Relaxed structures from a DFT study of Mg on Ga's site next to interstitial Li in GaAs (F-43m)

They can include metastable forms, forms that only their symmetry keeps from distorting, and reference structures, such as a clean host or a free molecule. Many lattices were held, and may come from another functional. Learned potentials proposed many of the starting structures, and made any amorphous part.

A supercell with the defect (32 As, 31 Ga, 1 Li and 1 Mg atoms), relaxed in r2SCAN:
65
Lattice="0 0 -11.3358 11.3362 0 0 0 -11.3362 0" pbc="T T T"
Ga 0.033 -11.32 -11.32
Ga 5.635 -11.297 -11.302
Ga 0.002 -5.696 -11.309
Ga 8.489 -2.861 -11.28
Ga 2.843 -2.793 -11.326
As 1.424 -9.901 -9.904
As 7.098 -9.915 -9.91
As 4.25 -7.083 -9.922
As 9.922 -7.103 -9.9
As 7.064 -4.265 -9.899
As 1.419 -4.239 -9.93
As 4.265 -1.417 -9.894
As 9.933 -1.416 -9.921
Ga 0.005 -8.509 -8.497
Ga 5.664 -8.501 -8.505
Ga 2.826 -5.666 -8.517
Ga 8.511 -5.668 -8.502
Ga 0.001 -2.838 -8.5
Ga 5.677 -2.83 -8.502
Ga 2.829 0.001 -8.496
Ga 8.512 -0.006 -8.506
As 4.25 -9.919 -7.085
As 9.92 -9.915 -7.094
As 1.424 -7.102 -7.103
As 7.097 -7.095 -7.092
As 9.93 -4.262 -7.083
As 4.263 -4.249 -7.114
As 1.423 -1.428 -7.081
As 7.07 -1.406 -7.101
Ga 0.008 -11.315 -5.692
Ga 2.829 -8.509 -5.668
Ga 8.512 -8.502 -5.667
Ga 0.032 -5.687 -5.684
Ga 5.636 -5.704 -5.707
Ga 2.846 -2.868 -5.685
Ga 8.497 -2.806 -5.722
Ga 5.659 0 -5.67
As 7.07 -9.904 -4.264
As 9.931 -7.087 -4.256
As 1.472 -4.31 -4.32
As 7.063 -4.28 -4.274
As 4.231 -1.41 -4.262
As 9.904 -1.376 -4.292
As 1.422 -9.927 -4.242
As 4.265 -7.11 -4.25
Ga 8.498 -11.281 -2.862
Ga 2.842 -5.677 -2.873
Ga 2.847 -11.321 -2.804
Ga 0.001 -8.505 -2.833
Ga 5.677 -8.502 -2.839
Ga 8.49 -5.726 -2.809
Mg 0.091 -2.853 -2.816
Ga 5.611 -2.832 -2.837
Li 8.509 -2.824 -2.845
As 4.263 -9.891 -1.421
As 9.93 -9.921 -1.406
As 1.419 -7.076 -1.431
As 7.065 -7.106 -1.403
As 4.226 -4.254 -1.414
As 9.881 -4.314 -1.357
As 7.063 -1.393 -1.39
As 1.473 -1.348 -1.36
Ga 2.826 -8.488 -0.005
Ga 8.511 -8.502 0
Ga 5.654 -5.661 -0.007

A supercell with the defect (32 As, 31 Ga, 1 Li and 1 Mg atoms), relaxed in HSE06:
65
Lattice="0 0 -11.3358 11.3362 0 0 0 -11.3362 0" pbc="T T T"
Ga 0.027 -11.327 -11.316
Ga 5.64 -11.302 -11.304
Ga 0.004 -5.693 -11.312
Ga 8.488 -2.865 -11.286
Ga 2.844 -2.799 -11.328
As 1.418 -9.904 -9.902
As 7.096 -9.915 -9.91
As 4.247 -7.086 -9.919
As 9.919 -7.099 -9.906
As 7.063 -4.267 -9.9
As 1.419 -4.239 -9.929
As 4.266 -1.42 -9.898
As 9.921 -1.418 -9.919
Ga -0.001 -8.506 -8.499
Ga 5.663 -8.503 -8.502
Ga 2.824 -5.669 -8.512
Ga 8.508 -5.669 -8.501
Ga -0.001 -2.837 -8.501
Ga 5.672 -2.836 -8.501
Ga 2.832 -0.001 -8.499
Ga 8.505 -0.007 -8.501
As 4.25 -9.921 -7.084
As 9.914 -9.912 -7.094
As 1.418 -7.103 -7.101
As 7.096 -7.095 -7.09
As 4.259 -4.251 -7.11
As 9.93 -4.264 -7.083
As 1.426 -1.429 -7.083
As 7.064 -1.409 -7.1
Ga 0.019 -11.305 -5.7
Ga 2.832 -8.506 -5.668
Ga 8.507 -8.503 -5.662
Ga 0.029 -5.687 -5.678
Ga 5.639 -5.701 -5.704
Ga 2.845 -2.868 -5.678
Ga 8.502 -2.804 -5.726
Ga 5.657 -0.004 -5.665
As 7.065 -9.905 -4.261
As 9.926 -7.087 -4.252
As 1.471 -4.311 -4.315
As 7.071 -4.272 -4.273
As 4.232 -1.414 -4.254
As 9.908 -1.362 -4.309
As 1.427 -9.922 -4.24
As 4.266 -7.108 -4.249
Ga 8.502 -11.28 -2.866
Ga 2.843 -5.677 -2.87
Li 8.552 -2.796 -2.877
Ga 2.845 -11.326 -2.8
Ga 0 -8.504 -2.831
Ga 5.672 -8.504 -2.834
Ga 8.489 -5.721 -2.806
Mg 0.088 -2.844 -2.824
Ga 5.623 -2.836 -2.834
As 4.26 -9.895 -1.417
As 9.93 -9.923 -1.406
As 1.419 -7.077 -1.429
As 7.063 -7.106 -1.403
As 4.232 -4.257 -1.414
As 9.88 -4.307 -1.363
As 1.47 -1.353 -1.357
As 7.072 -1.397 -1.399
Ga 2.824 -8.493 0
Ga 8.508 -8.504 0
Ga 5.653 -5.667 -0.002

A supercell with the defect (32 As, 31 Ga, 1 Li and 1 Mg atoms), relaxed in PBEsol:
65
Lattice="0 0 -11.3358 11.3362 0 0 0 -11.3362 0" pbc="T T T"
Ga 0.033 -11.318 -11.315
Ga 5.63 -11.294 -11.297
Ga 0.004 -5.701 -11.304
Ga 8.489 -2.86 -11.284
Ga 2.843 -2.796 -11.328
As 1.424 -9.899 -9.902
As 7.098 -9.914 -9.909
As 4.25 -7.084 -9.922
As 9.919 -7.105 -9.9
As 7.064 -4.265 -9.9
As 1.419 -4.238 -9.93
As 4.264 -1.42 -9.893
As 9.932 -1.416 -9.922
Ga 0.003 -8.509 -8.496
Ga 5.665 -8.502 -8.503
Ga 2.826 -5.666 -8.517
Ga 8.51 -5.667 -8.502
Ga 0 -2.837 -8.499
Ga 5.679 -2.831 -8.502
Ga 2.831 0 -8.497
Ga 8.511 -0.008 -8.505
As 4.251 -9.92 -7.085
As 9.918 -9.914 -7.093
As 1.425 -7.104 -7.106
As 7.097 -7.095 -7.092
As 9.93 -4.263 -7.082
As 4.261 -4.246 -7.117
As 1.424 -1.428 -7.081
As 7.07 -1.407 -7.1
Ga 0.012 -11.311 -5.695
Ga 2.83 -8.509 -5.668
Ga 8.51 -8.502 -5.664
Ga 0.033 -5.69 -5.687
Ga 5.629 -5.707 -5.711
Ga 2.848 -2.866 -5.684
Ga 8.498 -2.808 -5.718
Ga 5.661 -0.001 -5.668
As 7.07 -9.905 -4.263
As 9.931 -7.085 -4.256
As 1.472 -4.311 -4.324
As 7.06 -4.283 -4.28
As 4.232 -1.41 -4.26
As 9.907 -1.372 -4.298
As 1.423 -9.926 -4.241
As 4.264 -7.112 -4.248
Ga 8.498 -11.286 -2.862
Ga 2.843 -5.676 -2.874
Ga 2.849 -11.322 -2.803
Ga -0.001 -8.505 -2.832
Ga 5.679 -8.502 -2.838
Ga 8.489 -5.722 -2.81
Mg 0.089 -2.854 -2.814
Ga 5.619 -2.832 -2.836
Li 8.506 -2.822 -2.848
As 4.262 -9.889 -1.423
As 9.93 -9.923 -1.406
As 1.419 -7.074 -1.432
As 7.065 -7.104 -1.404
As 4.226 -4.253 -1.416
As 9.882 -4.317 -1.353
As 7.061 -1.389 -1.386
As 1.474 -1.345 -1.357
Ga 2.827 -8.488 -0.004
Ga 8.509 -8.504 -0.002
Ga 5.654 -5.662 -0.007

A supercell with the defect (32 As, 31 Ga, 1 Li and 1 Mg atoms), relaxed in RPBE:
65
Lattice="0 0 -11.3358 11.3362 0 0 0 -11.3362 0" pbc="T T T"
Ga 0.032 -11.32 -11.319
Ga 5.63 -11.291 -11.298
Ga 0.006 -5.701 -11.304
Ga 8.49 -2.859 -11.287
Ga 2.84 -2.792 -11.333
As 1.424 -9.9 -9.903
As 7.1 -9.914 -9.909
As 4.25 -7.084 -9.921
As 9.919 -7.105 -9.9
As 7.064 -4.266 -9.902
As 1.419 -4.236 -9.932
As 4.265 -1.42 -9.895
As 9.932 -1.417 -9.923
Ga 2.832 -11.335 -8.499
Ga 0.001 -8.511 -8.493
Ga 5.665 -8.501 -8.504
Ga 2.824 -5.665 -8.518
Ga 8.51 -5.666 -8.502
Ga 0 -2.837 -8.5
Ga 5.679 -2.831 -8.501
Ga 8.513 -0.009 -8.504
As 4.251 -9.919 -7.085
As 9.918 -9.919 -7.087
As 1.425 -7.103 -7.104
As 7.099 -7.096 -7.092
As 9.93 -4.263 -7.081
As 4.259 -4.247 -7.115
As 1.428 -1.429 -7.083
As 7.072 -1.407 -7.098
Ga 0.018 -11.313 -5.693
Ga 2.831 -8.508 -5.668
Ga 8.51 -8.502 -5.662
Ga 0.032 -5.687 -5.685
Ga 5.63 -5.707 -5.714
Ga 2.846 -2.865 -5.68
Ga 8.502 -2.808 -5.715
Ga 5.661 -0.001 -5.669
As 7.07 -9.908 -4.262
As 9.931 -7.084 -4.256
As 1.46 -4.299 -4.315
As 7.06 -4.282 -4.28
As 4.234 -1.41 -4.26
As 9.922 -1.382 -4.288
As 1.426 -9.925 -4.24
As 4.264 -7.109 -4.249
Ga 8.503 -11.291 -2.863
Ga 2.84 -5.67 -2.877
Ga 2.847 -11.327 -2.804
Ga -0.001 -8.505 -2.832
Ga 5.678 -8.503 -2.837
Ga 8.489 -5.719 -2.812
Mg 0.08 -2.858 -2.81
Ga 5.621 -2.832 -2.836
Li 8.507 -2.823 -2.846
As 4.258 -9.89 -1.422
As 9.93 -9.924 -1.406
As 1.42 -7.073 -1.434
As 7.064 -7.103 -1.403
As 4.225 -4.252 -1.416
As 9.888 -4.313 -1.359
As 1.461 -1.354 -1.369
As 7.062 -1.388 -1.387
Ga 2.824 -8.487 -0.004
Ga 8.509 -8.503 -0.003
Ga 5.652 -5.661 -0.008
